compound; symmetry; functional; remark; energy of mixing from TaI3Br and NbI3Br in the C2/m structure [meV/atom]
NbTaI6Br2; C2, #5; PBE0-1/3; doubtful: it includes the strain energy of another functional's geometry; -4.001